First-principles data

| crystal | case | method | remark | Nb 3d core-level binding energy shift relative to substitutional Nb on the Ti site in charge state +1 [eV] |
|---|---|---|---|---|
| antiferrodistortive TiSrO$_3$ | aluminum substitutional on titanium paired with a niobium substitutional on titanium, charge 0, atom: Nb with 6 O at 1.96 to 1.99 Å, part of the defect | HSE06 ΔSCF on r2SCAN geometries | such values missed their lab check, which had only other elements | -0.02 |